Computed values

According to DFT-r2SCAN, 2H-copper gallium oxide [P6_3/mmc] has a density of 6.30 g/cm³, an energy above competing phases of -12 meV/atom and a cohesive energy of 4.61 eV/atom. In the lab, CuGaO2 (R-3m) shows a density of 6.034 g/cm³ (X-ray).

At the DFT-r2SCAN level, carlfriesite (CaTe3O8) shows a density of 5.65 g/cm³, an energy above competing phases of -29 meV/atom and a cohesive energy of 4.17 eV/atom. Experiment gives it a density of 5.699 g/cm³ (carlfriesite, calculated from cell, X-ray).

According to DFT-r2SCAN, Ga5Ba6N [R-3c] has a density of 5.21 g/cm³, an energy above competing phases of -36 meV/atom, a cohesive energy of 3.17 eV/atom and a states at Fermi level of 0.55 per eV per atom. Experiment gives it a density of 5.21 g/cm³ (trigonal, calculated from X-ray cell).

According to r2SCAN+rVV10, Mg5Sr [P6/mmm] (NSP calculation) has a density of 2.09 g/cm³, a cohesive energy of 1.89 eV/atom and a states at Fermi level of 0.524 per eV per atom.

At the DFT-r2SCAN level, monoclinic NaSbS2 [C2/c] shows a density of 3.56 g/cm³, an energy above competing phases of -55 meV/atom and a cohesive energy of 3.19 eV/atom. As measured, NaSbS2 (β, NaCl type, high-temperature modification, Fm-3m) has a density of 3.6 g/cm³ (X-ray density).

At the r2SCAN+U level, RaMo(PO4)2 [P-1] shows a density of 4.82 g/cm³ and an energy above competing phases of -20 meV/atom.

At the DFT-r2SCAN level, Pt8Co [I4/mmm] shows a density of 20.00 g/cm³, an energy above competing phases of -6 meV/atom, a cohesive energy of 5.63 eV/atom and a states at Fermi level of 1.04 per eV per atom.

According to DFT-r2SCAN, Ga16Zr31Mg [Fmm2] has a density of 6.74 g/cm³, an energy above competing phases of 18 meV/atom, a cohesive energy of 5.16 eV/atom and a states at Fermi level of 0.86 per eV per atom.